Sc3MgCu2 (P4/mmm) / r2SCAN meta-GGA / B$_0$ 71 GPa
Au4 Mg1 Si3 Y2 (P$\bar{4}$m2) / r2SCAN meta-GGA / B$_0$ 114 GPa
Ca1 Cr2 La1 O6 (Pmn2$_1$) / r2SCAN+U / B$_0$ 191 GPa
Ge1 La2 Rh4 Sb3 (P$\bar{4}$m2) / r2SCAN meta-GGA / B$_0$ 127 GPa
Ga1 In1 Mn1 O4 (Imma) / r2SCAN+U / B$_0$ 176 GPa
Tl3FeCl5 (I422) / r2SCAN+U+rVV10 / B$_0$ 24 GPa
B1 Ni1 (I4$_1$/amd) / r2SCAN meta-GGA / B$_0$ 277 GPa
YMg2In (P4/mmm) / r2SCAN meta-GGA / B$_0$ 51 GPa